Computed values

(101̄0)-oriented ordered Mg₀.₅Zn₀.₅O surface (R3̄m, No. 166), 3.5 Å film by HSE06@PBE → calculated band-gap energy 2.9 eV [experimental value: Mg0.5Zn0.5O (alloy): band gap 4.5 eV (film)]
Ag3Ir (Pm-3m) by LAK → calculated band-gap energy 0.0 eV
scheelite-type NaO4I (I41/a), (001) surface, 5.7 Å film by HSEsol → calculated band-gap energy 4.4 eV
(001)-oriented bcc K surface, 7.8 Å film by r2SCAN+rVV10 → calculated band-gap energy 0.0 eV [experimental value: bulk K (bcc, Im-3m): band gap 0 eV (a metal, no gap)]